Simulation summary

crystal, symmetry, system, functional, remark, result
NbCl5* + SiH3* -> NbCl4* + SiH3Cl* on Si-terminated NbSi2 (10-12), -, -, harmonic transition-state theory on RPBE//rev-vdW-DF2, "only an estimate, as no saddle converged; further bonds break past the saddle", "base-10 logarithm of the per-site forward rate constant in s⁻¹ at 200 °C and unit coverages -3.1; base-10 logarithm of the per-site forward rate constant in s⁻¹ at 300 °C and unit coverages -0.2; base-10 logarithm of the per-site forward rate constant in s⁻¹ at 400 °C and unit coverages 1.9; 300 °C reverse rate constant per site at unit coverages, log10(k/s⁻¹) -2.2"
"I atom transfer from adsorbed SiFI2 to the Si-terminated CoSi2(111) surface, leaving SiFI*", -, -, r²SCAN+rVV10//rev-vdW-DF2, the same calculation in rev-vdW-DF2 missed its lab check; the top lies below the separated reactants or products, forward activation barrier from the adsorbed reactant -0.07 eV
calcium-doped TiO2 anatase (1 Ca in place of titanium and 1 vacant oxygen site in 12 formula units), -, "lowest-energy config. found, stress = 0, SG Cm", HSE06 on r²SCAN+rVV10 geometries, not checked against measurements, calculated E_g 4.19 eV
single K atom on freestanding monolayer 1H-WSe2 with one W and three adjacent Se atoms removed from the upper face, -, -, RPBE on r²SCAN+rVV10 geometries, not checked against measurements, "ΔE‡ for downward passage through the sheet, relative to the landing site on the upper face 2.48 eV; permeation barrier through the sheet from the lower side, relative to the adsorption site where the atom lands 2.44 eV"
aqueous-phase Si–N bond scission by F⁻/NH4⁺ in the SiN_x model cluster Si(NH2)3-N(SiH3)2, -, "reactants plus 3 explicit H2O, preformed etchant complex conc. 1 M, associative mechanism, alt. to lowest path found", r²SCAN-D4/SMD//B3LYP-D4, this method missed its lab check; ωB97M-V's Si-N barriers are far below those from measured etch rates, Gibbs free energy of activation ΔG‡ at 25 °C for the greatest climb from the reactants or any previously reached minimum 81.5 kJ/mol
reaction Ru(acac)2(CO)2* → Ru(acac)2(CO)* + CO* on Ru(0001) precovered with 5.0 H per nm², -, "1.59 nm² cell, acac: acetylacetonate", harmonic transition-state theory on r²SCAN+rVV10//rev-vdW-DF2, "the same calculation in rev-vdW-DF2 missed its lab check on clean surfaces' barriers; the search may have missed a lower arrangement of the layer; may be too fast, as any rise to the separated fragments isn't counted", log10 of the forward rate coefficient in s⁻¹ at 200 °C 10.7; log10 of the forward rate coefficient in s⁻¹ at 300 °C 11.0; log10 of the forward rate coefficient in s⁻¹ at 400 °C 11.3
"Mo (110), bare", -, "reaction [C4H10N]* + MoCl5 → Cl* + [C4H10N]MoCl4* at a full inhibitor layer of butylamine (bound by BuNH2 → C4H10N* + ½ H2; 5.9 per nm²), less one molecule per cell,, surface cell area 1.54 nm², p = 10 Pa", transition-state theory on optB88-vdW//r²SCAN+rVV10, "not checked against measurements; from a constrained structure, not a true saddle; its electronic state is in doubt; the top may be a constrained point on the way into the layer; with estimated vibrations", log10(k_−1/s⁻¹) for the reverse step at 400 °C -5.5
OH-terminated α-Al2O3(0001) with a bridging-OH coverage of 15.3 per nm², -, "reaction O-H* + Ru(EtCp)2 → O-Ru(EtCp)* + EtCpH (first ligand exchange), 1.37 nm² surface cell", rev-vdW-DF2//r²SCAN+rVV10, not checked against measurements, "adsorption energy of the reactant before it reacts (negative values mean binding) -0.89 eV; overall reaction energy, from separated reactants to separated products 1.39 eV; reaction energy ΔE, separated reactants → separated products, at the most favorable site found 1.36 eV; energy of the adsorbed products relative to the separated reactants, before desorption 2.10 eV"
polar orthorhombic (Pca21) Hf0.5Zr0.5O2 with Y on 6.25% of the cation sites and compensating vacancies on 1.56% of the O sites, -, "(001) epitaxial film, biaxial strain of +1%, alloy modelled by one Hf15Zr15Y2O63 SQS, spatially uniform switching by oxygen transit through the metal planes, via Pbcm", DFT (r2SCAN), the same calculation in r2SCAN+rVV10 missed its lab check; real films switch at far lower fields, "homogeneous-switching coercive field from the path's steepest slope, forward 17.7 MV/cm; theoretical intrinsic coercivity from the steepest slope of the polarization-reversal path, backward 17.2 MV/cm"
system of two uncharged Al atoms in free space, -, "lowest-energy state found, zero impact parameter, as a function of c.m. collision energy", scalar-relativistic r²SCAN, not checked against measurements, minimum interatomic separation R_min in a collision at 1 eV 1.850 Å; minimum interatomic separation R_min in a collision at 3 eV 1.718 Å; minimum interatomic separation R_min in a collision at 10 eV 1.461 Å; minimum interatomic separation R_min in a collision at 30 eV 1.129 Å; minimum interatomic separation R_min in a collision at 100 eV 0.811 Å; minimum interatomic separation R_min in a collision at 300 eV 0.594 Å
bare rutile TiO2(110), -, "ordered monolayer of the thiol C4H10S (R-SH → RS* + H*, R = butyl, H* on a surface anion)", r²SCAN+rVV10 on rev-vdW-DF2 geometries, "this kind of calculation missed its lab check; sensitive to the slab's thickness; at one density or more, not every molecule is bonded to the surface; at one density or more, protons moved, so the layer isn't quite the equation's product", "molecular areal density of lowest energy per molecule (candidates 2.61, 3.49 and 5.23) 3.49 molecules/nm²"
low-density a-InGaZnO4 model with ρ = 4.75 g·cm⁻³, -, "O atom (neighbours Zn at 1.87 Å (which has 4 O), In at 2.03 Å (4 O), In at 2.05 Å (5 O); 2.51 Å from the defect) at an O vacancy holding one H (charge +1; as H on metal; the missing O was bonded to 3 In; nearest metals In at 2.2 Å, In at 2.2 Å, In at 3.0 Å, Zn at 3.2 Å and In at 3.7 Å)", LAK on r²SCAN geometries, such values missed their lab check; a learned potential made the glass, oxygen-17 quadrupolar coupling C_Q 5.09 MHz; η_Q 0.45
the gas-phase dissociative electron attachment e⁻ + Zn(OMe)2 → Zn(OMe) + OCH3⁻, -, -, r²SCAN-D4//ωB97X-D3(BJ), not checked against measurements, thermodynamic threshold energy at 0 K 1.91 eV
oxidation of the Si–H bond in Si(OH)2F-H by peracetic acid in aqueous solution, -, "3 additional explicit water molecules, 1 M etchant, stepwise oxidation, alternative to the lowest pathway found", PBE0-D3(BJ)/SMD//B3LYP-D4, this method missed its lab check, Gibbs free energy of activation ΔG‡ at 25 °C for the greatest climb from the reactants or any previously reached minimum 80.6 kJ/mol
ClF3 on OH-terminated hexagonal La2O3(0001) with 10.0 OH per square nanometre, -, "coverage 0.83 × 10¹⁴ cm⁻², molecular state", r²SCAN+rVV10, "one of several forms of this termination; the surface is metastable, as it has a lower form; at best metastable, as a reacted form is lower in r2SCAN+rVV10", "total Bader charge summed over the adsorbate atoms, net of nuclear charge -0.62 e; VL shift upon adsorption 1.19 eV"
gas-phase ligand exchange SiCl4 + Al(N(CH3)2)3 → SiCl3N(CH3)2 + Al(N(CH3)2)2Cl, -, -, ωB97X-D3(BJ), -, length of the newly formed Si–N bond in the first product 1.68 Å; first-product Mayer bond order for the newly created Si–N bond 1.27; Hirshfeld charge of Si in the first product 0.38 e; Al-Cl bond length in the second product (bond formed by the reaction) 2.10 Å; Mayer bond order (MBO) of the newly formed Al–Cl bond in the second product 1.13; net charge on Al in the second product from Hirshfeld population analysis 0.57 e
loss of H⁺ and 2 H2O from [WO2(H3SiO4)(OH)(H2O)2] to form [WO3(H3SiO4)]⁻ in water, -, "ligand, in any protonation state: silicate", PBE0-D3(BJ)/SMD//B3LYP-D4 with 12 explicit outer waters, the same calculation in ωB97M-V/SMD missed its lab check; the method's mean absolute error on like measurements is 2.2 log units, acid dissociation constant (pKa) at 25 °C -1.7
H–Si(100)(2×1) with one Si–H bond per dimer atom, -, "C atom (in C4H10Al; bonded to 2 H, C and Al; one of 2 alike) of the adsorbed product of the step Si-H* + AlEt3 → Si-AlEt2* + C2H6, coverage = 0.85/nm2", PBEsol ΔSCF on r²SCAN+rVV10 geometries, not checked against measurements; the product may have lower forms, "binding-energy shift ΔE_B of the C 1s level relative to C with 2 H, C and Al as neighbors in gaseous Et3Al -1.07 eV"
CH2CHC(O)CHCHCHCH* on Ni(111), -, -, rev-vdW-DF2, "close to its periodic image, so may depend on the cell's size", "d(C_ads–Ni_surf), shortest 1.90 Å; d(O_ads–Ni_surf), shortest 1.94 Å; r_max(C–C), adsorbate-internal bonds 1.47 Å; C–O bond length in the adsorbate 1.32 Å"
N-doped Pca2₁ Hf0.5Zr0.5O2 with N substituting on 3.12% of the anion sublattice and compensating O vacancies on 1.56% of O sites, -, "(001) growth plane, +2% biaxial strain, disorder represented by a single quasi-random Hf16Zr16O61N2 supercell", DFT (PBEsol), not checked against measurements, cell length a 5.343 Å; unit-cell parameter b 5.137 Å; c-axis lattice parameter 5.013 Å
HCOOH* + F* → HCOO* + HF* on Ir(211), -, -, optB88-vdW//rev-vdW-DF2, not checked against measurements, "reaction energy E_rxn, non-interacting separate adsorbates -0.33 eV"
HCl attack on a Si(OSiH3)2(OH)-OSiH3 cluster representing SiO2 with Si–O bond rupture in aqueous medium, -, "adduct-free direct pathway, 1 M etchant as a preformed complex, 3 added explicit waters", PBE0-D3(BJ)/SMD//B3LYP-D4, this method missed its lab check; the change with temperature is unreliable, "log10 k (Eyring, per bond, k in s⁻¹, 80 °C, 1 M preassociated etchant) -2.6"
surface reaction RuCl(ads) → Ru(ads) + Cl(ads) on Al-terminated RuAl(100), -, -, optB88-vdW//rev-vdW-DF2, this method puts whole depositions too far uphill, "reaction energy E_rxn, non-interacting separate adsorbates 0.00 eV"
gaseous CH3CH2CCCH2CH2, -, -, ωB97M-V//ωB97X-D3(BJ), not checked against measurements, adiabatic ionization energy (rearranged cation) 6.46 eV
β-trisilicon tetranitride, No. 176, "Ti in an interstitial position (Ti(i)), charge 0, spin 1, about Ci symmetry, nucleus: Ti with 6 N at 2.44 to 2.46 Å and 6 Si at 2.71 to 2.81 Å, part of the defect and with the most spin", PBEsol on HSE06 geometries, "transition-metal guests' couplings missed their lab check; this charge is never the stable one; the orbital term is left out, and may be large", ⁴⁷Ti anisotropic hyperfine coupling b (A∥ = a + 2b) 4.17 MHz
Al7BN8, Cm, "Si on B's site, an ordered alloy", DFT (r2SCAN), "this charge state isn't settled; may be far off, from a poor partition", "Q_Bader(Si), q = +1 3.15 e; Q_Bader(Si), q = -1 3.15 e"
amorphous SiO2 with 4.1 OH per 100 Å² of surface, -, "reaction MeSH → SMe* + H* (by S-H scission, opening one of the surface's Si-O bonds; MeSH = methanethiol), 1.45 nm² supercell", r²SCAN+rVV10, this method missed its lab check on barriers; a lower path may exist; one patch of a glass that a learned potential made; the slab has a lower form, "E_TS − E_IS, with the adsorbed state as initial state (IS) 1.75 eV; TS energy relative to separated reactants 1.07 eV"
"Cl adsorbed on clean cubic TaN(100), coverage 10.4 nm⁻²", -, 0.77 nm² surface cell, r²SCAN+rVV10, "a rebuilt layer, which a real surface needn't reach; r2SCAN+rVV10's magnetism here may be an artefact; the slab may be too thin; the starting surface has a lower form", "mean q_Bader(Ta) before modification, lifted surface Ta bonded to 4 added Cl atoms 1.90 e; ⟨q_Bader⟩ after modification, lifted surface Ta bonded to 4 added Cl 2.23 e; mean d(Ta–N) of intact back bonds before modification (lifted surface Ta bearing 4 added Cl) 2.229 Å; avg. Ta–N backbond length, post-modification (intact bonds only, raised surface Ta with 4 added Cl attached) 1.961 Å"
"AlN in the flat-layer P6_3/mmc-type hexagonal structure (planarity imposed), with Zn on 25% and Zr on 25% of cation sites", -, "stress-free, Al24Zn12Zr12N48 SQS supercell, one configuration", HSE06 on r²SCAN+rVV10 geometries, not checked against measurements, "valence band offset relative to the wurtzite phase (anion-aligned) 0.55 eV; CBO with respect to the wurtzite phase (anion-aligned, positive if higher than in wurtzite) -0.36 eV"
perovskite SrHfO3 with 1 Al for Hf and 1 interstitial H in 8 formula units, -, "lowest arrangement found, stress-free, space group P1, pseudocubic axes a ≤ b ≤ c", DFT (PBEsol), the same calculation in PBEsol on the r2SCAN+rVV10 structure missed its lab check, electronic contribution to the permittivity along a 4.40; high-frequency relative permittivity ε_∞ in the b direction 4.25; optical dielectric constant along the c axis 4.39
bare Al(111), -, "C atom (bonded to 2 H, C and Zn; one of 2 alike) of intact adsorbed ZnEt2, coverage 0.91 per nm²", PBEsol ΔSCF on r²SCAN+rVV10 geometries, "not checked against measurements; at best metastable, as a reacted form is lower", "core-level C 1s binding-energy shift (relative to C bonded to 2 H, C and Zn in gaseous ZnEt2, after adding the adsorbate-free surface's work function) -2.18 eV"
"Y,Sc-codoped t-Hf0.5Zr0.5O2 (P42/nmc) with 3.12% Y and 3.12% Sc on the cation sublattice and 1.56% of O sites vacant for charge compensation", -, "stress-free, Hf15Zr15YScO63 SQS supercell, one configuration", r²SCAN+rVV10, -, effective coordination number (ECN) of Sc 6.0; mean Sc bond length 2.138 Å; effective coordination number (ECN) of O 3.4; mean O bond length 2.152 Å